Zr2Ge (I4/mcm, no. 140)
functional: HSE06
bulk elastic modulus: 130 GPa